Simulation summary

Calculations on tetragonal RuCu₃Al₅ (No. 119) with r2SCAN+rVV10 yield a density of states within about 0.2 eV of the Fermi level of 0.443 states/eV per atom.
With SCAN, we obtain for NiGe (F-43m) a density of states within about 0.2 eV of the Fermi level of 0.506 states/eV per atom and a mean Fermi velocity of 8.150 10⁵ m/s.
With optB88-vdW, we obtain for monoclinic K₂Ag₂CuPdS₄ (No. 8) (remark: doubtful: the cell's symmetry or starting geometry may have kept it from a lower structure) a density of states within about 0.2 eV of the Fermi level of 0.282 states/eV per atom.
With HSE06, we obtain for Co3Al4 (I4/mmm) a density of states within about 0.2 eV of the Fermi level of 0.166 states/eV per atom, a spin polarisation near the Fermi level of 31.75 % and a largest spin moment on one atom of 1.651 μB.
Calculations on hexagonal TiFeSn (No. 194) with r²SCAN yield a density of states within about 0.2 eV of the Fermi level of 0.805 states/eV per atom.
Calculations on orthorhombic ordered In₀.₅Ga₀.₅P (No. 25) with OFR2 yield a density of states within about 0.2 eV of the Fermi level of 0.368 states/eV per atom and a mean Fermi velocity of 9.933 10⁵ m/s.
Calculations on monoclinic Sr₃Zn₄Si₂ (No. 12) with r²SCAN yield a density of states within about 0.2 eV of the Fermi level of 0.446 states/eV per atom.
Calculations on trigonal ZrPt₂S₂Se₄ (No. 156) with r2SCAN+rVV10 yield a density of states within about 0.2 eV of the Fermi level of 0.113 states/eV per atom.